With r2SCAN meta-GGA, we obtain for TaGeNi12Ga2 (I4/mmm, No. 139) ((001) biaxial strain, ε = -3%) a relative change in the (001) interplanar spacing of 3.851 %.

With r2SCAN meta-GGA, we obtain for Fe6W2SiGe3 (I4mm, No. 107) ((001) biaxial strain, ε = -2.4%) a relative change in the (001) interplanar spacing of 2.239 %.

With r2SCAN meta-GGA, we obtain for Au6LaSi2 (P4/mmm, No. 123) ((001) biaxial strain, ε = +0.8%) a relative change in the (001) interplanar spacing of -1.189 %.

With DFT (PBEsol), we obtain for Al3Cu6NbTi2 (P4/mmm, No. 123) ((001) biaxial strain, ε = -1.5%) a relative change in the (001) interplanar spacing of 1.973 %.

Calculations on Bi3Hg4K (P4/mmm, No. 123) ((001) biaxial strain, ε = -1.5%) with r2SCAN meta-GGA yield a relative change in the (001) interplanar spacing of 2.512 %.

Calculations on Mg3Au4Mn (I4/mmm, No. 139) ((001) biaxial strain, ε = +2.25%) with DFT (PBEsol) yield a relative change in the (001) interplanar spacing of -3.302 %.

Calculations on Mo2PrSi2C (P4/mmm, No. 123) ((001) biaxial strain, ε = -0.75%) with r2SCAN meta-GGA yield a relative change in the (001) interplanar spacing of 0.444 %.

With r2SCAN meta-GGA, we obtain for SnCuSb2 (I-42d, No. 122) ((001) biaxial strain, ε = +0.75%) a relative change in the (001) interplanar spacing of -1.093 %.

With DFT (PBEsol), we obtain for TlGaFe6 (P4/mmm, No. 123) ((001) biaxial strain, ε = -1.5%) a relative change in the (001) interplanar spacing of 2.213 %.

With r2SCAN meta-GGA, we obtain for Ce3Ni2B2N3 (I4/mmm) (+1% biaxial strain in the (001) plane) a relative change in the (001) interplanar spacing of -0.682 %.

With r2SCAN meta-GGA, we obtain for Al8W (I4/mmm, No. 139) ((001) biaxial strain, ε = +1%) a relative change in the (001) interplanar spacing of -0.963 %.

Calculations on CsPbBr3 (P4/mbm) (-1.2% biaxial strain in the (001) plane) with HSE06 hybrid DFT yield a relative change in the (001) interplanar spacing of 0.632 %.

With r2SCAN meta-GGA, we obtain for TlPd2Pt (P4/mmm, No. 123) ((001) biaxial strain, ε = +1.6%) a relative change in the (001) interplanar spacing of -2.417 %.

Calculations on WZr8 (I4/mmm, No. 139) ((001) biaxial strain, ε = -1%) with r2SCAN meta-GGA yield a relative change in the (001) interplanar spacing of 1.353 %.

With DFT (PBEsol), we obtain for Fe2Ni5Mn (I4/mmm, No. 139) ((001) biaxial strain, ε = -3%) a relative change in the (001) interplanar spacing of 3.034 %.

Calculations on α-tellurium dioxide ((001) biaxial strain, ε = +2%) with HSE06 hybrid DFT yield a relative change in the (001) interplanar spacing of -0.368 %.